First-principles data

[DFT (r2SCAN)] Ag2MoO4 (Fd-3m): density = 6.21 g/cm³, energy above competing phases = -25 meV/atom, cohesive energy = 4.56 eV/atom; vs measured: density 6.18 g/cm³ (cubic, 298 K)
[r2SCAN+rVV10] KBa5Sc4Sn4 (P4/mmm): density = 4.25 g/cm³, energy above competing phases = 53 meV/atom, cohesive energy = 3.65 eV/atom, states at Fermi level = 0.56 per eV per atom
[DFT (r2SCAN)] CaY7Si3O16(AsO4) (P1): density = 4.31 g/cm³, energy above competing phases = 17 meV/atom, cohesive energy = 6.70 eV/atom
[r2SCAN+U] Mg5FeO6 (C2/m): density = 4.00 g/cm³, energy above competing phases = 11 meV/atom
[r2SCAN+rVV10] AgHf2Te4 (Pm): density = 7.72 g/cm³, cohesive energy = 4.49 eV/atom, states at Fermi level = 0.401 per eV per atom
[DFT (r2SCAN)] SrZn12 (Ima2): density = 6.68 g/cm³, energy above competing phases = 70 meV/atom, cohesive energy = 1.65 eV/atom, states at Fermi level = 0.27 per eV per atom
[r2SCAN+rVV10] BaB2O4 (Aea2): density = 3.82 g/cm³, energy above competing phases = 37 meV/atom, cohesive energy = 6.66 eV/atom; vs measured: BaB2O4 (β, R3c): density 3.849 g/cm³
[DFT (r2SCAN)] Al2S3 (C2/m): density = 2.65 g/cm³, energy above competing phases = 28 meV/atom, cohesive energy = 4.42 eV/atom; vs measured: Al2S3 (P61): cohesive energy 4.59 eV per atom (heats of formation); Al2S3 (wurtzite): density 2550 kg/m³
[DFT (r2SCAN)] NiRhBi4 (P2/m): density = 11.28 g/cm³, energy above competing phases = 26 meV/atom, cohesive energy = 3.29 eV/atom, states at Fermi level = 0.39 per eV per atom
[DFT (r2SCAN)] HfTi2N3 (Cmmm): density = 8.48 g/cm³, energy above competing phases = 35 meV/atom, cohesive energy = 6.92 eV/atom, states at Fermi level = 0.38 per eV per atom
[r2SCAN+rVV10] In2TeSe2 (C2): density = 6.17 g/cm³, cohesive energy = 3.19 eV/atom
[r2SCAN+D4] GeSe (Cmcm): density = 4.74 g/cm³, energy above competing phases = 21 meV/atom, states at Fermi level = 0.07 per eV per atom; vs measured: GeSe (Pnma): density 5.6 g/cm³
[DFT (r2SCAN)] CoRh4Cd2SiB2 (P4/mbm): density = 9.97 g/cm³, energy above competing phases = 41 meV/atom, cohesive energy = 4.98 eV/atom, states at Fermi level = 0.23 per eV per atom
[r2SCAN+rVV10] Ra3SnSi3Se (Pnma): density = 5.72 g/cm³, energy above competing phases = 68 meV/atom, cohesive energy = 4.04 eV/atom
[DFT (r2SCAN)] CaB2O4 (P6_3): density = 3.34 g/cm³, energy above competing phases = 35 meV/atom, cohesive energy = 6.56 eV/atom; vs measured: CaB2O4 (calciborite, Pccn): density 2.88 g/cm³ (measured specific gravity)
[DFT (r2SCAN)] Ba2Nb7O8S2 (I4/mmm): density = 6.36 g/cm³, cohesive energy = 6.49 eV/atom, states at Fermi level = 0.17 per eV per atom